Computed values

crystal & space group & case & method & remark & result \\
\hline
3C-SiC & F-43m & C on Si's site next to N on C's site, 3C polytype, charge 0, spin 1/2, about C3v symmetry, nucleus: Si with 4 C at 1.87 to 1.94 Å, 3.05 Å from the atom with the most spin, mean of 6 alike & DD-PBE0 on HSE06 geometries & - & Voronoi spin population of the atom 0.019 electrons \\
monoclinic hafnium(IV) oxide & P21/c, No. 14 & (F_O + La_Hf) complex, charge +1, spin 1/2, on the O site with 3 Hf at a mean 2.08 Å, about C1 symmetry, nucleus: Hf with 7 O at 2.02 to 2.28 Å, 3.92 Å from the atom with the most spin & DD-PBE0 on HSE06 geometries & - & Voronoi spin population of the atom 0.005 electrons \\
beta-Si3N4 & P63/m & Pd on Si's site, charge -3, spin 1/2, about C1 symmetry, nucleus: Pd with 4 N at 2.01 to 2.26 Å and 1 Si at 2.41 Å, part of the defect and with the most spin & HSE06 & - & Voronoi spin population of the atom 0.662 electrons; integrated s spin density inside the atomic PAW sphere 0.008 electrons; N_p↑ − N_p↓ in the atom's PAW sphere 0.015 electrons; N_d↑ − N_d↓ in the atom's PAW sphere 0.538 electrons \\
ordered Hf0.5Zr0.5O2 & Pc, No. 7 & (Al_Hf + W_Hf) complex, polar orthorhombic phase, Hf and Zr in alternate (001) planes, charge 0, spin 1/2, about C1 symmetry, nucleus: Zr with 7 O at 2.06 to 2.27 Å, 3.39 Å from the atom with the most spin & DD-PBE0 on HSE06 geometries & - & Voronoi spin population of the atom 0.007 electrons \\
zircon-type hafnium(IV) silicate & - & (Al_Si + Si_Hf) complex, charge 0, spin 1/2, about C1 symmetry, nucleus: Al with 4 O at 1.73 to 1.87 Å, part of the defect, 1.87 Å from the atom with the most spin & r²SCAN on HSE06 geometries & a lower, rearranged state exists & Voronoi spin population of the atom -0.002 electrons \\
monoclinic ZrO2 & P21/c & Y on Zr's site, charge 0, spin 1/2, about C1 symmetry, nucleus: Y with 7 O at 2.17 to 2.37 Å, part of the defect, 2.37 Å from the atom with the most spin & HSE06 & a lower, rearranged state exists & Voronoi spin population of the atom -0.005 electrons; integrated s spin density inside the atomic PAW sphere -0.001 electrons; N_p↑ − N_p↓ in the atom's PAW sphere -0.003 electrons; N_d↑ − N_d↓ in the atom's PAW sphere -0.007 electrons \\
diamond cubic Si & Fd-3m & Bi on Si's site next to a vacancy of Si, charge -1, spin 1, about C3v symmetry, nucleus: Bi with 3 Si at 2.71 Å, part of the defect, 3.27 Å from the atom with the most spin & r²SCAN on HSE06 geometries & - & Voronoi spin population of the atom 0.000 electrons \\